rhombohedral YI3(0001) on top of cubic GeTe(111) was studied in r2SCAN+rVV10 with HSE06 band edges, where its valence band offset E_v(YI3) − E_v(GeTe) equals -2.51 eV and its conduction band offset E_c(YI3) − E_c(GeTe) equals 0.584 eV.